Within r2SCAN+rVV10, Mg2PbBi2 (space group P-3m1, no. 164) is found to have a heat of formation of -0.22 eV per atom.
Measurements on SiC (6H, P63mc) find a static permittivity of 9.7. 27R-SiC (space group R3m, no. 160) was studied in r2SCANh, where its static relative permittivity equals 9.7.
Within the Bethe-Salpeter equation (on r2SCAN's bands), BeXeF2 (space group C2221, no. 20) is found to have a BSE-calculated electron–hole binding energy of the lowest-lying spin-singlet exciton of 1.062 eV, an exciton singlet–triplet splitting of 98.0 meV, an oscillator strength of the first bright exciton along its strongest polarization direction of 6.9 per nm³, a total oscillator strength per unit volume of the lowest-energy bright exciton of 4.58 per nm³, a splitting between the lowest singlet and the first non-dark singlet of 0.000 meV and an energy of the first bright exciton relative to the lowest singlet exciton of 0.000 meV.
Mo4ReSi3 (space group I4/mcm, no. 140) was studied in r²SCAN, where its shear modulus of elasticity equals 122 GPa and its elastic modulus equals 319 GPa.
Within r2SCAN+rVV10, CuAuGaAlTe4 (space group I-4, no. 82) is found to have a B0 of 58 GPa.
Within r²SCAN, LaIr3O6 (space group C2/m, no. 12) is found to have an average volume per atom of 13.7 Å³ per atom.
The (01-12) surface of Mo4N2H (space group P-3m1, no. 164) was studied in r²SCAN, where its E_surf equals 2.82 J m⁻².
SrGe2S2 (space group P-3m1, no. 164) was studied in r2SCAN+rVV10, where its B0 equals 51 GPa.